First-principles data

Calculations on Co2MnTl3 [P4/mmm, #123] with rVV10 yield a D(E) averaged from about 0.2 eV below to about 0.2 eV above EF of 0.985 states/eV per atom, a spin polarisation in the vicinity of the Fermi level of -52.50 % and a largest atomic spin magnetic moment of 3.595 μ_B.
With PBEsol, we obtain for As2GeLa6 [Amm2, #38] (remark: doubtful: it relaxed to a cell whose proportions differ from the given one's by over 8%) an E_f of -0.9 eV/atom.
With PET-OMAD-S (machine-learned potential), we obtain for Ag2BaInSe4 [I-42m, #121] (remark: without LO-TO splitting) a highest phonon wavenumber at q = 0 (without LO–TO splitting) of 204 cm⁻¹.
With rev-vdW-DF2, we obtain for ordered Ti0.5Zr0.5VSe4 [P2/m, #10] (1 GPa) a volume per atom of 21 Å³ per atom.
With r²SCAN, we obtain for ordered InAl0.5Ga0.5Se3 [P1, #1] (+1.5% [001] uniaxial strain) a calculated lowest direct bandgap of 1.467 eV.
Calculations on CsRbMnF5 [Pmmm] with PBEsol yield a total magnetic moment per atom of 0.5 μB per atom.
Calculations on Sn2ZrPbO6 [P4mm] (at 5 GPa) with HSE06 yield a me* of 0.32 mₑ.
With PBEsol, we obtain for BiFeO [R-3m, #166] (remark: doubtful: it relaxed to a cell whose proportions differ from the given one's by over 8%) a D(E) averaged from about 0.2 eV below to about 0.2 eV above EF of 0.670 states/eV per atom, a spin polarisation in the vicinity of the Fermi level of -39.42 % and a largest atomic spin magnetic moment of 3.378 μ_B.
Calculations on lithium tetraselenophosphate [Pmn2_1, #31] (biaxial ε∥ = -0.8%, (010) plane) with HISS yield a calculated energy band gap of 3.3 eV.
Calculations on CrF6In [R-3, #148] with WC yield a volume per atom of 13 Å³ per atom.
Calculations on C2H12N12O4 [C2/c, #15] (3 GPa) with r2SCAN+D3(BJ) (remark: doubtful: two programs disagree under rVV10) yield a me* of 7.46 mₑ.
With r²SCAN, we obtain for AuCoRh [P4/nmm, #129] (remark: doubtful) a volume per atom of 14 Å³ per atom.
With MS1, we obtain for palmierite-type Ba3Nb2O8 [R-3m, #166] a calculated lowest direct bandgap of 5.322 eV.
With LDA, we obtain for Nb5Pb [Cmmm, #65] a D(E) averaged from about 0.2 eV below to about 0.2 eV above EF of 0.867 states/eV per atom.
With LDA, we obtain for CoSnO3 [R-3] (-1% uniaxial strain along [0001]) a total magnetic moment per atom of 0.6 μB per atom.
Calculations on Sr4Ca4Mg3Ag [P1] (at 4 GPa) with r²SCAN (remark: doubtful: the cells may differ in a second way, such as a distortion that only some of them made, so their differences needn't come from the stated change) yield a D(E) averaged from about 0.4 eV below to about 0.4 eV above EF of 0.859 states/eV per atom.